Simulation summary

| Compound | Case | Functional | Remark | Result |
|---|---|---|---|---|
| H3O⁺-mediated Si–O bond hydrolysis in Si(CH3)(OH)2–OSiH3 (low-k SiCOH cluster model) in aqueous solution | with 6 extra explicit water molecules and 1 M etchant, via an associative route | PBE0-D3(BJ)/SMD//B3LYP-D4 | this method missed its lab check; probably too high, as the hydronium must stay beside the bond | largest free energy barrier at 25 °C measured from the reactants or any preceding minimum 79.1 kJ mol⁻¹; log10 of the Eyring rate constant per bond (s⁻¹) at 25 °C and 1 M etchant -1.1 |
| the aqueous cleavage of the Si-Si bond of Si(OH)3-Si(SiH3)2GeH3 (a cluster model of SiGe) by HF2⁻ | 3 further explicit waters, etchant at 1 mol/L, associative path | LC-ωPBE-D3(BJ)/SMD//B3LYP-D4 | this method missed its lab check | largest free energy barrier at 25 °C measured from the reactants or any preceding minimum 49.3 kJ mol⁻¹; log10 of the Eyring rate constant per bond (s⁻¹) at 25 °C and 1 M etchant 4.2 |
| cleavage of the Si–O bond by H3PO4 in water for the Si(OH)2F-OSi(OH)3 cluster model of SiO2 | with 2 extra explicit water molecules and 1 M etchant, via an associative route | r²SCAN-D4/SMD//B3LYP-D4 | this method missed its lab check | largest free energy barrier at 25 °C measured from the reactants or any preceding minimum 50.3 kJ mol⁻¹; log10 of the Eyring rate constant per bond (s⁻¹) at 25 °C and 1 M etchant 4.0 |
| Si–O bond cleavage in Si(OSiH3)(OH)F-OSiH3 (a cluster model of SiO2) by H2PO4⁻ in aqueous solution | 3 additional explicit H₂O, etchant at 1 mol L⁻¹, alternative pathway (associative) rather than the lowest found | ωB97M-V/SMD//B3LYP-D4 | this method missed its lab check | largest free energy barrier at 25 °C measured from the reactants or any preceding minimum 48.8 kJ mol⁻¹ |